Computed values

According to transition-state theory on RPBE//r2SCAN+rVV10, the etch step (*Si)2(*SiF)SiF + NH3(g) → (*Si)2(*SiF)Si(NH2) + HF(g) (NH3 replacing F) on Si(100)-2×1 with the dangling bond of every dimer atom saturated by one F (lateral cell size: 1.18 nm²) (remark: r2SCAN+rVV10 missed its lab check on barriers; the products lie above the transition state) has a log10 reaction rate (s⁻¹ per free site, from gas, 1 Torr, 25 °C) of -10.8, a log10 reaction rate (s⁻¹ per free site, from gas, 1 Torr, 250 °C) of -5.2 and a log10 reaction rate (s⁻¹ per free site, from gas, 1 Torr, 600 °C) of -2.1.
At the transition-state theory on ωB97M-V//r2SCAN+rVV10 level, the reaction O-H* + B2H6 → O-B2H5* + H2 (first ligand exchange) on low-cristobalite SiO₂(101) with 4.9 single silanol groups per square nanometre (1.63 nm² simulation cell) (remark: r2SCAN+rVV10 missed its lab check on barriers; a lower path may exist; other bonds change too) shows a base-10 logarithm of the per-site rate (s⁻¹, per free site) of barrier crossing from the gas at 1 Torr and 100 °C of -8.1, a base-10 logarithm of the per-site rate (s⁻¹, per free site) of barrier crossing from the gas at 1 Torr and 200 °C of -6.0, a base-10 logarithm of the per-site rate (s⁻¹, per free site) of barrier crossing from the gas at 1 Torr and 300 °C of -4.6, a base-10 logarithm of the per-site rate (s⁻¹, per free site) of barrier crossing from the gas at 1 Torr and 400 °C of -3.6, a log10 of the rate constant in s⁻¹ from the adsorbed state at 100 °C of -1.5 and a log10 of the rate constant in s⁻¹ from the adsorbed state at 200 °C of 1.2.
At the transition-state theory on r2SCAN+rVV10 level, the ligand transfer Cl* + CF3COOH → CF3COO* + HCl, which hands CF3COO to a top Ni atom (originally bonded to 5 Cl) on NiCl₂(101̄4) slab (in-plane supercell area: 1.44 nm2) (remark: this method missed its lab check on barriers; a lower path may exist; the products lie above the transition state) shows a log10 of the rate per empty site in s⁻¹ for gas-phase reactant at 1 Torr crossing the barrier at 150 °C of 0.2, a log10 of the rate per empty site in s⁻¹ for gas-phase reactant at 1 Torr crossing the barrier at 250 °C of 0.2, a log10 of the rate per empty site in s⁻¹ for gas-phase reactant at 1 Torr crossing the barrier at 350 °C of 0.2, a log10 of the rate constant (s⁻¹) from the adsorbed state at 150 °C of 2.1, a log10 of the rate constant (s⁻¹) from the adsorbed state at 250 °C of 4.1 and a log10 of the rate constant (s⁻¹) from the adsorbed state at 350 °C of 5.6.
At the transition-state theory on HSE06-D3(BJ)//r2SCAN+rVV10 with a ωB97M-V cluster correction level, the etch step (*Ge)(*GeH)(*Si)Si(OH) + HCl(g) → (*Ge)(*GeH)(*Si)SiCl + H2O(g) (HCl replacing OH) on Si₀.₅Ge₀.₅(100) fully covered by OH–Si–Ge–H dimers, with the adsorbates on alternating sides of the row (central Si, starting bonds to O/Si/Ge/Ge = 1.66/2.36/2.40/2.47 Å, dissociation of the 1.66 Å bond, 1.22 nm² per cell) (remark: r2SCAN+rVV10 missed its lab check on barriers; one random arrangement of the alloy) shows a log10 reaction rate (s⁻¹ per free site, from gas, 1 Torr, 25 °C) of -6.7, a log10 reaction rate (s⁻¹ per free site, from gas, 1 Torr, 250 °C) of -2.9, a log10 reaction rate (s⁻¹ per free site, from gas, 1 Torr, 600 °C) of -0.9, a log10 of the rate constant in s⁻¹ for reaction from the adsorbed state at 25 °C of -3.1, a log10 of the rate constant in s⁻¹ for reaction from the adsorbed state at 250 °C of 3.4 and a log10 of the rate constant in s⁻¹ for reaction from the adsorbed state at 600 °C of 6.9.
At the transition-state theory on RPBE//r2SCAN+rVV10 level, the etch step Br2(g) → Br (on 1 O) + Br (on 1 Ti) (Br2 breaking its Br-Br bond) on bare rutile TiO2(110) (1.15 nm² cell) (remark: not checked against measurements; sensitive to the slab's thickness) shows a log10 of the rate per empty site in s⁻¹ for gas-phase reactant at 1 Torr crossing the barrier at 25 °C of -18.4, a log10 of the rate per empty site in s⁻¹ for gas-phase reactant at 1 Torr crossing the barrier at 250 °C of -9.8 and a log10 of the rate per empty site in s⁻¹ for gas-phase reactant at 1 Torr crossing the barrier at 600 °C of -5.1.
At the transition-state theory on r2SCAN+rVV10 level, the ligand transfer F* + SiHCl(CH3)2 → Cl* + SiHF(CH3)2, which hands Cl to a top Zr atom (originally bonded to 5 F and 3 O) on fluorinated (1̄11)-oriented slab of monoclinic ZrO₂ with 18.0 × 10¹⁴ fluorine atoms per cm² (in-plane supercell area: 1.33 nm2) (remark: this method missed its lab check on barriers; a lower path may exist; the starting site has a lower form; the surface is metastable, as it has a lower form) shows a log10 of the rate per empty site in s⁻¹ for gas-phase reactant at 1 Torr crossing the barrier at 150 °C of -11.9, a log10 of the rate per empty site in s⁻¹ for gas-phase reactant at 1 Torr crossing the barrier at 250 °C of -9.6, a log10 of the rate per empty site in s⁻¹ for gas-phase reactant at 1 Torr crossing the barrier at 350 °C of -8.0, a log10 of the rate constant (s⁻¹) from the adsorbed state at 150 °C of -6.8, a log10 of the rate constant (s⁻¹) from the adsorbed state at 250 °C of -3.1 and a log10 of the rate constant (s⁻¹) from the adsorbed state at 350 °C of -0.6.
According to transition-state theory on rev-vdW-DF2//r2SCAN+rVV10, the reaction Si2H6(g) → Si2H5* + H* (dissociative adsorption) at the two atoms of one dimer (bare Si and bare Si) on clean Si(001)-2×1 with a single P atom immediately beneath the site (2.36 nm² simulation cell) (remark: r2SCAN+rVV10 missed its lab check on barriers) has a base-10 logarithm of the per-site rate (s⁻¹, per free site) of barrier crossing from the gas at 1 Torr and 400 °C of 2.1, a base-10 logarithm of the per-site rate (s⁻¹, per free site) of barrier crossing from the gas at 1 Torr and 600 °C of 2.2, a base-10 logarithm of the per-site rate (s⁻¹, per free site) of barrier crossing from the gas at 1 Torr and 800 °C of 2.3, a base-10 logarithm of the per-site rate (s⁻¹, per free site) of barrier crossing from the gas at 1 Torr and 1000 °C of 2.3, a log10 of the rate constant in s⁻¹ from the adsorbed state at 400 °C of 9.3 and a log10 of the rate constant in s⁻¹ from the adsorbed state at 600 °C of 10.1.
At the transition-state theory on RPBE//r2SCAN+rVV10 level, the etch step (*Ge)2(*GeH)GeH + H2O(g) → (*Ge)(*GeH)GeH(OH) + *GeH (H2O breaking the Ge-Ge back bond) on Ge(100) 2×1 with both atoms of every dimer bearing one H (in-plane supercell area: 1.28 nm2) (remark: r2SCAN+rVV10 missed its lab check on barriers) shows a log10 of the rate per empty site in s⁻¹ for gas-phase reactant at 1 Torr crossing the barrier at 25 °C of -26.4, a log10 of the rate per empty site in s⁻¹ for gas-phase reactant at 1 Torr crossing the barrier at 250 °C of -14.0 and a log10 of the rate per empty site in s⁻¹ for gas-phase reactant at 1 Torr crossing the barrier at 600 °C of -7.3.
At the transition-state theory on ωB97M-V//r2SCAN+rVV10 level, the etch step (*N)2(*NH)Si(NH2) + HF(g) → (*N)(*NH)SiF(NH2) + *NH (HF breaking the Si-N back bond (to *N)) on β-Si3N4(0001) with 6.0 NH2 and 6.0 NH per nm² (1.50 nm² cell) (remark: r2SCAN+rVV10 missed its lab check on barriers; a higher saddle may lie on the way) shows a log10 of the rate per empty site in s⁻¹ for gas-phase reactant at 1 Torr crossing the barrier at 250 °C of -9.3, a log10 of the rate per empty site in s⁻¹ for gas-phase reactant at 1 Torr crossing the barrier at 600 °C of -4.6, a log10 of the rate constant (s⁻¹) from the adsorbed state at 25 °C of -18.7, a log10 of the rate constant (s⁻¹) from the adsorbed state at 250 °C of -5.4 and a log10 of the rate constant (s⁻¹) from the adsorbed state at 600 °C of 1.8.
At the transition-state theory on ωB97M-V//r2SCAN+rVV10 level, the reaction SiCl2(g) + Cl* → SiCl3* (insertion in a surface bond) at a surface Si atom on Cl-covered Si(001)-2×1, with one C atom just under the site (2.36 nm² cell) (remark: not checked against measurements) shows a base-10 logarithm of the per-site rate (s⁻¹, per free site) of barrier crossing from the gas at 1 Torr and 400 °C of -0.3, a base-10 logarithm of the per-site rate (s⁻¹, per free site) of barrier crossing from the gas at 1 Torr and 600 °C of 0.0, a base-10 logarithm of the per-site rate (s⁻¹, per free site) of barrier crossing from the gas at 1 Torr and 800 °C of 0.3, a base-10 logarithm of the per-site rate (s⁻¹, per free site) of barrier crossing from the gas at 1 Torr and 1000 °C of 0.5, a log10 of the rate constant in s⁻¹ from the adsorbed state at 400 °C of 8.1 and a log10 of the rate constant in s⁻¹ from the adsorbed state at 600 °C of 8.9.
At the transition-state theory on rev-vdW-DF2//r2SCAN+rVV10 level, the reaction O-GaMe2* + H2O → O-GaMe(OH)* + CH4 (co-reactant's ligand exchange; following O-H* + GaMe3 → O-GaMe2* + CH4; the grafted Ga is bonded to two O of the surface) on amorphous InGaZnO4 with 6.9 OH per nm² (1.16 nm² cell) (remark: r2SCAN+rVV10 missed its lab check on barriers; a lower path may exist; one patch of a glass that a learned potential made; other bonds change too; the barrier may be largely the molecule's release from another site) shows a base-10 logarithm of the per-site rate (s⁻¹, per free site) of barrier crossing from the gas at 1 Torr and 100 °C of -5.3, a base-10 logarithm of the per-site rate (s⁻¹, per free site) of barrier crossing from the gas at 1 Torr and 200 °C of -3.9, a base-10 logarithm of the per-site rate (s⁻¹, per free site) of barrier crossing from the gas at 1 Torr and 300 °C of -2.9, a base-10 logarithm of the per-site rate (s⁻¹, per free site) of barrier crossing from the gas at 1 Torr and 400 °C of -2.2, a log10 of the rate constant in s⁻¹ from the adsorbed state at 100 °C of -4.9 and a log10 of the rate constant in s⁻¹ from the adsorbed state at 200 °C of -1.2.
At the transition-state theory on r2SCAN+rVV10 level, the etch step CF4(g) → CF3 (on 1 Ga and 1 N) + F (on 1 Ga) (CF4 breaking its C-F bond) on bare (101̄0) surface of GaN (lateral cell size: 0.99 nm²) (remark: not checked against measurements) shows a log10 reaction rate (s⁻¹ per free site, from gas, 1 Torr, 25 °C) of -21.2, a log10 reaction rate (s⁻¹ per free site, from gas, 1 Torr, 250 °C) of -11.1, a log10 reaction rate (s⁻¹ per free site, from gas, 1 Torr, 600 °C) of -5.4, a log10 of the rate constant in s⁻¹ for reaction from the adsorbed state at 25 °C of -15.9, a log10 of the rate constant in s⁻¹ for reaction from the adsorbed state at 250 °C of -3.9 and a log10 of the rate constant in s⁻¹ for reaction from the adsorbed state at 600 °C of 2.5.